First-principles data

According to DFT-r2SCAN, TaVIr₂ (P4/mmm) has an EFG tensor eigenvalue V_zz for Ir of 4.08 ×10²¹ V/m², an Ir-site field-gradient asymmetry parameter of 0.01, a size of the Ir NMR quadrupolar coupling C_Q of 80.5 MHz and a highest-frequency Ir NQR line of 40.3 MHz. At the DFT-r2SCAN level, MoFe₅Pt₆ (Immm) shows an EFG tensor eigenvalue V_zz for Mo of -1.32 ×10²¹ V/m², a Mo-site field-gradient asymmetry parameter of 0.07, a size of the Mo NMR quadrupolar coupling C_Q of 0.700 MHz and a highest-frequency Mo NQR line of 0.210 MHz. At the DFT-r2SCAN level, Ba₃IrIn₃ (C2/m) shows an EFG tensor eigenvalue V_zz for Ir of -20.1 ×10²¹ V/m², an Ir-site field-gradient asymmetry parameter of 0.07, a size of the Ir NMR quadrupolar coupling C_Q of 397 MHz and a highest-frequency Ir NQR line of 199 MHz. At the DFT-r2SCAN level, SrNiAuSn₂ (P4/nmm) shows an EFG tensor eigenvalue V_zz for Au of -5.63 ×10²¹ V/m², an Au-site field-gradient asymmetry parameter of 0.00, a size of the Au NMR quadrupolar coupling C_Q of 74.5 MHz and a highest-frequency Au NQR line of 37.2 MHz.